Calculated properties

Cs5RbAu2Br4 [C2] was studied in DFT-r2SCAN (remark: doubtful), where its hole mass (harmonic mean over directions) equals 1.515 m_e.
Ti₄ZnInP₂ [P6̄m2, #187] was studied in DFT-r2SCAN, where its density equals 5.192 g/cm³, its mean distance to the nearest neighbour equals 2.512 Å, its lattice constant a equals 3.395 Å, its lattice constant c equals 13.90 Å and its mean distance from the P site to its 6 nearest neighbours equals 2.391 Å.